First-principles data

Within DFT (r2SCAN), monoclinic Ru2CuSr6O12 in #12 is found to have an rms atomic displacement of strontium per Cartesian direction at 298 K of 0.084 Å, an rms atomic displacement of copper per Cartesian direction at 298 K of 0.068 Å, an rms atomic displacement of ruthenium per Cartesian direction at 298 K of 0.060 Å and an rms atomic displacement of oxygen per Cartesian direction at 298 K of 0.100 Å.
Within r²SCAN+rVV10, orthorhombic Ba4Te3Se in #47 is found to have an rms atomic displacement of barium per Cartesian direction at 298 K of 0.112 Å, an rms atomic displacement of tellurium per Cartesian direction at 298 K of 0.111 Å and an rms atomic displacement of selenium per Cartesian direction at 298 K of 0.118 Å.
Within DFT (r2SCAN), trigonal AlGeP in #156 is found to have an rms atomic displacement of aluminum per Cartesian direction at 298 K of 0.085 Å, an rms atomic displacement of germanium per Cartesian direction at 298 K of 0.082 Å and an rms atomic displacement of phosphorus per Cartesian direction at 298 K of 0.080 Å.
tetragonal InPt2Ti2Sb in #122 was studied in DFT (r2SCAN), where its rms atomic displacement of titanium per Cartesian direction at 298 K equals 0.069 Å, its rms atomic displacement of platinum per Cartesian direction at 298 K equals 0.068 Å, its rms atomic displacement of indium per Cartesian direction at 298 K equals 0.072 Å and its rms atomic displacement of antimony per Cartesian direction at 298 K equals 0.069 Å.
Within DFT (r2SCAN), Ti5P3 in P63/mcm is found to have an rms atomic displacement of titanium per Cartesian direction at 298 K of 0.072 Å and an rms atomic displacement of phosphorus per Cartesian direction at 298 K of 0.069 Å.
Within DFT (r2SCAN), KRuO4 in I41/a is found to have an rms atomic displacement of potassium per Cartesian direction at 298 K of 0.144 Å, an rms atomic displacement of ruthenium per Cartesian direction at 298 K of 0.126 Å and an rms atomic displacement of oxygen per Cartesian direction at 298 K of 0.163 Å.
Within DFT (r2SCAN), tetragonal SrLiN in #131 is found to have an rms atomic displacement of lithium per Cartesian direction at 298 K of 0.120 Å, an rms atomic displacement of strontium per Cartesian direction at 298 K of 0.090 Å and an rms atomic displacement of nitrogen per Cartesian direction at 298 K of 0.101 Å.
Within DFT (r2SCAN), ScWN3 in P21/m is found to have an rms atomic displacement of scandium per Cartesian direction at 298 K of 0.069 Å, an rms atomic displacement of tungsten per Cartesian direction at 298 K of 0.057 Å and an rms atomic displacement of nitrogen per Cartesian direction at 298 K of 0.078 Å.
rhombohedral Lu4Ba3O9 in #155 was studied in DFT (r2SCAN), where its rms atomic displacement of barium per Cartesian direction at 298 K equals 0.132 Å, its rms atomic displacement of lutetium per Cartesian direction at 298 K equals 0.066 Å and its rms atomic displacement of oxygen per Cartesian direction at 298 K equals 0.115 Å.
tetragonal GaAgGeSe4 in #82 was studied in r²SCAN+rVV10, where its rms atomic displacement of silver per Cartesian direction at 298 K equals 0.159 Å, its rms atomic displacement of gallium per Cartesian direction at 298 K equals 0.114 Å, its rms atomic displacement of germanium per Cartesian direction at 298 K equals 0.112 Å and its rms atomic displacement of selenium per Cartesian direction at 298 K equals 0.120 Å.
Within DFT (r2SCAN), L12 Mn3Rh in Pm-3m is found to have an rms atomic displacement of manganese per Cartesian direction at 298 K of 0.074 Å and an rms atomic displacement of rhodium per Cartesian direction at 298 K of 0.069 Å.
CaC6 in R-3m was studied in DFT (r2SCAN), where its rms atomic displacement of calcium per Cartesian direction at 298 K equals 0.115 Å and its rms atomic displacement of carbon per Cartesian direction at 298 K equals 0.066 Å.
Within DFT (r2SCAN), orthorhombic Y2Se2S in #63 is found to have an rms atomic displacement of yttrium per Cartesian direction at 298 K of 0.092 Å, an rms atomic displacement of selenium per Cartesian direction at 298 K of 0.094 Å and an rms atomic displacement of sulfur per Cartesian direction at 298 K of 0.089 Å.
Within DFT (r2SCAN), hexagonal ErO3H3 in #176 is found to have an rms atomic displacement of erbium per Cartesian direction at 298 K of 0.075 Å, an rms atomic displacement of oxygen per Cartesian direction at 298 K of 0.093 Å and an rms atomic displacement of hydrogen per Cartesian direction at 298 K of 0.183 Å.
Within DFT (r2SCAN), cubic Pd10Mg5Si16 in #216 is found to have an rms atomic displacement of magnesium per Cartesian direction at 298 K of 0.107 Å, an rms atomic displacement of palladium per Cartesian direction at 298 K of 0.074 Å and an rms atomic displacement of silicon per Cartesian direction at 298 K of 0.077 Å.
orthorhombic ZnBa2S3 in #62 was studied in r²SCAN+rVV10, where its rms atomic displacement of barium per Cartesian direction at 298 K equals 0.098 Å, its rms atomic displacement of zinc per Cartesian direction at 298 K equals 0.102 Å and its rms atomic displacement of sulfur per Cartesian direction at 298 K equals 0.098 Å.
orthorhombic Sr2Si was studied in DFT (r2SCAN), where its rms atomic displacement of strontium per Cartesian direction at 298 K equals 0.126 Å and its rms atomic displacement of silicon per Cartesian direction at 298 K equals 0.117 Å.
Within DFT (r2SCAN), trigonal ZnS in #156 is found to have an rms atomic displacement of zinc per Cartesian direction at 298 K of 0.103 Å and an rms atomic displacement of sulfur per Cartesian direction at 298 K of 0.090 Å.
monoclinic SnY4Te4 in #12 was studied in r²SCAN+rVV10, where its rms atomic displacement of yttrium per Cartesian direction at 298 K equals 0.094 Å, its rms atomic displacement of tin per Cartesian direction at 298 K equals 0.084 Å and its rms atomic displacement of tellurium per Cartesian direction at 298 K equals 0.097 Å.
Within DFT (r2SCAN), Ti3SiC2 in P63/mmc is found to have an rms atomic displacement of titanium per Cartesian direction at 298 K of 0.053 Å, an rms atomic displacement of silicon per Cartesian direction at 298 K of 0.096 Å and an rms atomic displacement of carbon per Cartesian direction at 298 K of 0.059 Å.
Within DFT (r2SCAN), La2TeF4 in R-3m is found to have an rms atomic displacement of lanthanum per Cartesian direction at 298 K of 0.078 Å, an rms atomic displacement of tellurium per Cartesian direction at 298 K of 0.089 Å and an rms atomic displacement of fluorine per Cartesian direction at 298 K of 0.106 Å.
Gd3Al5O12 in Ia-3d was studied in DFT (r2SCAN), where its rms atomic displacement of gadolinium per Cartesian direction at 298 K equals 0.059 Å, its rms atomic displacement of aluminum per Cartesian direction at 298 K equals 0.058 Å and its rms atomic displacement of oxygen per Cartesian direction at 298 K equals 0.067 Å.
tetragonal TiZrBa2N4 in #99 was studied in DFT (r2SCAN), where its rms atomic displacement of barium per Cartesian direction at 298 K equals 0.091 Å, its rms atomic displacement of zirconium per Cartesian direction at 298 K equals 0.062 Å, its rms atomic displacement of titanium per Cartesian direction at 298 K equals 0.065 Å and its rms atomic displacement of nitrogen per Cartesian direction at 298 K equals 0.089 Å.
rhombohedral TiBaO3 was studied in DFT (r2SCAN), where its rms atomic displacement of barium per Cartesian direction at 298 K equals 0.071 Å, its rms atomic displacement of titanium per Cartesian direction at 298 K equals 0.063 Å and its rms atomic displacement of oxygen per Cartesian direction at 298 K equals 0.079 Å.